{"compound": "Mo(110)-(2×1)-O (θ = 1/2, 3-fold hollow sites)", "system": "N atom (in C9H17N2Zr; bonded to 2 C and Zr) of reacted ZrCp(NMe2)3 (split into C9H17N2Zr (on Mo and O) and C2H6N (on Mo)), coverage = 0.89/nm2", "method": "RPBE ΔSCF on r2SCAN+rVV10 geometries", "remark": "not checked against measurements; other products may be lower", "core-level N 1s binding-energy shift (relative to N bonded to 2 C and Zr in gaseous ZrCp(NMe2)3, a mean over 3 such atoms, after adding the adsorbate-free surface's work function) [eV]": 0.10}
{"compound": "reaction Hf(NH2)Cp2Cl* → Hf(NH2)Cp2* + Cl* on Hf/N-terminated HfN(100)", "method": "r2SCAN+rVV10//rev-vdW-DF2", "remark": "the same calculation in rev-vdW-DF2 missed its lab check", "activation barrier from the adsorbed reactant [eV]": 0.22}